Simulation summary

We ran PET-MAD on the (110) surface plane of tetragonal ZrYCN in P4/mmm and found that its adsorption energy of whole NH3 by a learned potential, which relaxed the structures is -0.76 eV. When the (21-1) surface of HfNbO4 in P21/c is calculated with PET-MAD, the adsorption energy of whole NH3 by a learned potential, which relaxed the structures is -1.31 eV. When the (100) surface plane of monoclinic LaSr3As2Te in C2 is calculated with PET-MAD, the adsorption energy of whole NH3 by a learned potential, which relaxed the structures is -0.99 eV. When the (110) surface plane of AuCu3-type Sn3La is calculated with PET-MAD, the adsorption energy of whole NH3 by a learned potential, which relaxed the structures is -0.78 eV.